rutile (TiO2), Ru-for-Ti substitution, net spin 1 μB at charge +3 and 2 μB at charge +2 by DD-r2SCAN (remark: depends on the cell's size; such values missed their lab check) => energy of the effective phonon mode at charge +3, 1D configuration coordinate for the +3/+2 transition 33 meV, energy released on relaxing charge state +2 from the equilibrium geometry of charge state +3 to its own 0.77 eV, electron–phonon coupling strength (Huang–Rhys factor) in charge state +2, from the geometry of charge state +3 17, energy of the effective phonon mode at charge +2, 1D configuration coordinate for the +3/+2 transition 36 meV, PL FWHM (0 K, electron capture, initial charge +3) 0.46 eV
amorphous indium gallium zinc oxide with an atomic ratio of In:Ga:Zn = 1:1:4, O atom (bonded to 1 Ga and 3 Zn; 2.54 Å from the defect) at interstitial H (charge -1; as H on metal; nearest metals Zn at 1.6 Å, Zn at 1.8 Å, Zn at 2.7 Å, Zn at 3.0 Å and Ga at 3.1 Å) by DFT-r2SCAN (remark: not checked against measurements; a learned potential made the glass; usually not the lowest form at this charge; without the cell's charged background, about 0.2 eV higher per unit of positive charge; with the core hole its sign may differ) => initial-state chemical shift of the O 1s binding energy from its mean in the defect-free film -0.13 eV, O 1s binding energy shift in the initial-state approximation, relative to the same atom without the defect -0.04 eV
phosphorus at the symmetric [-111] tilt boundary Σ7 (321) of fcc iridium, 1.21 solute atoms per nm² by DFT-r2SCAN (remark: this method missed its lab check) => most negative segregation energy among the sites, from the most stable site in bulk Ir (negative = attractive) -2.00 eV
TiB2 in P6/mmm, Mn migration by the interstitial mechanism by PBEsol on r2SCAN geometries (remark: not checked against measurements) => Em in the (001) plane 0.38 eV, upper limit on the migration energy for diffusion in all three dimensions 1.99 eV
the reaction Rh(acac)(cod)* → Rh(cyclo[CH2CH2CHCHCH2CHCHCH])(acac)* + H* on Rh(111) precovered with 23.5 B per nm², 1.57 nm² cell, acac: acetylacetonate, cod: 1,5-cyclooctadiene by harmonic transition-state theory on r2SCAN+rVV10//rev-vdW-DF2 (remark: the same calculation in rev-vdW-DF2 missed its lab check on clean surfaces' barriers; the layer has a lower arrangement that the search missed; the surface itself rearranges; the search may have missed a lower arrangement of the layer; the slab's lower magnetic state isn't used; may be too fast, as any rise to the separated fragments isn't counted) => log₁₀ of the surface reaction probability per collision from the gas phase at 300 °C 0.0
InGaZnO4 (amorphous, low density, 4.75 g/cm³), In atom (bonded to 5 O; 3.85 Å from the defect) at an O vacancy with one H 4.1 Å away (charge +1; as H on metal; the missing O was bonded to 2 Ga and 1 Zn; the metals nearest to the vacant site are Zn at 2.0 Å, Ga at 2.5 Å, Ga at 3.3 Å, In at 3.6 Å and In at 3.7 Å) by LAK on r2SCAN geometries (remark: such values missed their lab check, which had only other elements; a learned potential made the glass; includes a lasting rearrangement of the glass) => ¹¹⁵In C_Q 205 MHz
Al(111) under 3% of biaxial tension by RPBE => vacuum work function 3.9 eV
interstitial O in non-crystalline In-Ga oxide of metal ratio In:Ga = 1:1, at a site where it rests at charge 0 as a peroxide ion, with O bonded to Ga at 1.90 Å, In at 2.18 Å, In at 2.53 Å, and O bonded to In at 2.13 Å, In at 2.43 Å, Fermi level at the conduction band minimum, against ½O2 by DFT-r2SCAN (remark: a learned potential made the glass; not checked against measurements, and a related check on crystals missed; a single hole may be bound too weakly; one site in one model; a lower form of another sort isn't counted) => E_f (q = -1) 0.12 eV
Ni(Me-amd)2 → SiH3CH3 thermal ALD cycle for NiSi on Ni/Si-terminated NiSi(010) (axes b < a < c), doses: 10 Pa for 2 s then 100 Pa for 10 s, with 5 s purges, Me-amd: N,N'-dimethylacetamidinate by a mean-field microkinetic model on rev-vdW-DF2 (worse than guessing on published processes) (remark: this model missed its lab check; growth from the precursor alone may be false; the precursor already loosens a ligand as it lands; the model has no sink for the precursor's carbon, so any that stays limits growth; saturation is unsure, as dense layers rebuild the surface; by-products leave only because the model's crowding weakens their binding; unlimited, CVD-like growth from an endless supply of gas, with solid C favoured) => net Ni growth per cycle at 300 °C 350 atoms/nm², net Si growth per cycle at 300 °C 460 atoms/nm²
Hf on Si's site near the interface of monoclinic HfO2(001) on amorphous SiO2, 1.6 Å into the amorphous SiO2 from interface 2, at a site bonded to 4 O by DFT-HSE06 (remark: one site in one model; one charge is only metastable; includes a wider rearrangement of the stack; its depth differs with its charge; this method missed its lab check) => thermodynamic transition level ε(+1/0) referenced to the valence band maximum of monoclinic HfO2 -0.31 eV, depth of the (+1/0) transition level below the m-HfO2 conduction-band edge 5.99 eV, Fermi level above the amorphous SiO2 VBM at which charge states +1 and 0 have equal formation energy 0.30 eV, (+1/0) charge transition level below the CBM of amorphous SiO2 7.17 eV
amorphous In-Ga-Zn oxide (In:Ga:Zn = 2:1:1), O atom (neighbours In at 2.04 Å (which has 4 O), In at 2.16 Å (5 O), In at 2.17 Å (6 O)), defect-free, quenched sample 7, 1 eV broadening, energy scale calibrated to ZnO's measured peak by r2SCAN with a full core hole (remark: such values missed their lab check; a learned potential made the glass) => oxygen K-edge XAS onset (0.25 Mb cross-section threshold) 530.88 eV, O K-edge XAS centroid (528–548 eV) 538.16 eV, energy position of peak 1 of 4 in the O K-edge X-ray absorption near-edge structure 533.7 eV, photon energy of O K-edge absorption peak 2 of 4 536.5 eV, O K-edge XANES peak position (peak 3 of 4) 539.5 eV, O K-edge NEXAFS peak position (4th of 4) 544.8 eV
initially bare tetragonal SrTiO3(001), SrO-ended, after replacing 5.0 O per nm² by 2 Cl each, 1.21 nm² cell by r2SCAN+rVV10 (remark: a rebuilt layer, which a real surface needn't reach) => avg. Bader partial charge prior to modification, surface Ti binding 1 added Cl 2.32 e, mean atoms-in-molecules (AIM) Bader charge after the modification for surface Ti having 1 added Cl in its coordination shell 2.29 e, mean Ti–O back-bond length before modification, for back bonds that stay intact, surface Ti bonded to 1 of the added Cl 1.957 angstrom, mean interatomic distance along intact Ti–O back bonds in the modified surface, for surface Ti binding 1 added Cl 1.927 angstrom